Simulation summary

| Crystal | Symmetry | System | Theory | Remark | Result |
|---|---|---|---|---|---|
| CuNi | P-6m2 | at 5 GPa | LDA (VWN) | doubtful | density of states within about 0.2 eV of the Fermi energy 0.858 states/eV per atom; maximum local spin moment 0.000 Bohr magnetons |
| NiPtIr₂Si₄ | Amm2, no. 38 | biaxially strained by -3.6% in the (010) plane | DFT (PBEsol) | - | density of states within about 0.2 eV of the Fermi energy 0.396 states/eV per atom; E(ε) − E(0) 17.64 meV/atom; mean biaxial stress (tension positive) -3.024 GPa |
| SnZrTe₄ | - | sheet, in-plane εxx = εyy = -1% | revPBE | doubtful | density of states within about 0.2 eV of the Fermi energy 0.336 states/eV per atom |
| Ag3Cu3Sn2 | R-3m | - | r2SCAN meta-GGA | - | density of states within about 0.2 eV of the Fermi energy 0.231 states/eV per atom |
| ScNbTe2 | P-3m1 | - | DFT (PBE) | - | density of states within about 0.2 eV of the Fermi energy 0.487 states/eV per atom; Fermi velocity averaged over the Fermi surface 2.652 10⁵ m/s |
| Au₇Ta | Im3̄m, no. 229 | - | DFT (PBE) | - | density of states within about 0.2 eV of the Fermi energy 1.462 states/eV per atom |
| Ti3InC | Pm-3m | on the lattice of Sc3InC | DFT (PBEsol) | - | density of states within about 0.2 eV of the Fermi energy 0.902 states/eV per atom; modulus of rigidity (Hill average) 51.59 GPa; aggregate Young's modulus Y (VRH) 118.6 GPa; single-crystal elastic constant C11 127.9 GPa; single-crystal elastic constant C12 20.61 GPa; single-crystal elastic constant C44 50.25 GPa |
| Al₄LuSrGe₄ | P2/m, no. 10 | biaxially strained by +2.4% in the (001) plane | DFT (PBEsol) | - | density of states within about 0.2 eV of the Fermi energy 0.249 states/eV per atom |
| Ni₂PdPtSi₄ | Pm, no. 6 | biaxially strained by +1% in the (001) plane | DFT (PBEsol) | - | density of states within about 0.2 eV of the Fermi energy 0.286 states/eV per atom |
| RuRe | R3̄m, no. 166 | - | r2SCAN meta-GGA | - | density of states within about 0.2 eV of the Fermi energy 0.939 states/eV per atom; Fermi velocity averaged over the Fermi surface 5.843 10⁵ m/s |
| Ba₂N | R3̄m, no. 166 | at p = 0.5 GPa | DFT (PBE) | - | density of states within about 0.2 eV of the Fermi energy 0.627 states/eV per atom; Fermi velocity averaged over the Fermi surface 2.782 10⁵ m/s; direction-averaged Drude plasma frequency 2.114 eV; intraband plasma frequency ωp (E ∥ ab) 2.506 eV; unscreened plasma frequency along c 0.919 eV; direction-averaged resistivity scaling figure of merit (ρ0λ) 32.96 10⁻¹⁶ Ω m² |
| Al₆NbTi | Cmmm, no. 65 | - | LDA (VWN) | - | density of states within about 0.2 eV of the Fermi energy 0.325 states/eV per atom |
| Pd₃TaTi₂Si₃ | Amm2, no. 38 | shear strain of +4.5% between the [010] and [100] directions | DFT (PBE) | - | density of states within about 0.2 eV of the Fermi energy 0.499 states/eV per atom; E(ε) − E(0) 11.11 meV/atom; tangential stress 5.180 GPa |
| NiAgAsBr | R3m, no. 160 | - | DFT (PBE) | - | density of states within about 0.2 eV of the Fermi energy 0.665 states/eV per atom; Fermi velocity averaged over the Fermi surface 3.210 10⁵ m/s |
| HgCuCl₄ | P4̄m2, no. 115 | - | PBEsol+D3(BJ) | doubtful | density of states within about 0.2 eV of the Fermi energy 0.405 states/eV per atom; electron spin polarization in an energy window around EF -42.02 % |
| HfIr2NiSi4 | Pm | +1.6% biaxial strain in the (010) plane | WC | - | density of states within about 0.2 eV of the Fermi energy 0.524 states/eV per atom |
| Cd4Se3Te | P4/mmm | - | DFT-LDA | - | density of states within about 0.2 eV of the Fermi energy 0.338 states/eV per atom |
| Hf3Ti3N4 | R32 | - | revTPSS | - | density of states within about 0.2 eV of the Fermi energy 0.406 states/eV per atom |
| FeMnB₂ | P2₁/m, no. 11 | biaxially strained by +1% in the (001) plane | LAK | - | density of states within about 0.2 eV of the Fermi energy 0.386 states/eV per atom; electron spin polarization in an energy window around EF 0.44 %; maximum local spin moment 2.416 Bohr magnetons |
| ZnMg₃N | Pm3̄m, no. 221 | - | SCAN | - | density of states within about 0.2 eV of the Fermi energy 0.319 states/eV per atom |
| Nb₃Zr | Cmmm, no. 65 | biaxially strained by +2.4% in the (001) plane, cell otherwise fixed | DFT (PBEsol) | - | density of states within about 0.2 eV of the Fermi energy 1.628 states/eV per atom; Fermi velocity averaged over the Fermi surface 3.406 10⁵ m/s; E(ε) − E(0) 17.00 meV/atom; mean biaxial stress (tension positive) 6.581 GPa |
| Ge₂SbGaTe₅ | P3m1, no. 156 | - | r2SCAN meta-GGA | - | density of states within about 0.2 eV of the Fermi energy 0.245 states/eV per atom |
| WO₂ | P4₂/mnm, no. 136 | in the unit cell of SnO₂ | DFT (PBE) | - | density of states within about 0.2 eV of the Fermi energy 0.873 states/eV per atom; modulus of rigidity (Hill average) 62.41 GPa; aggregate Young's modulus Y (VRH) 166.5 GPa; single-crystal elastic constant C11 236.7 GPa; single-crystal elastic constant C12 160.0 GPa; single-crystal elastic constant C13 153.4 GPa |
| AuGaSeTe | R3m | +1% biaxial strain in the (0001) plane, other dimensions held | vdW-DF-cx | - | density of states within about 0.2 eV of the Fermi energy 0.192 states/eV per atom; Fermi velocity averaged over the Fermi surface 3.749 10⁵ m/s |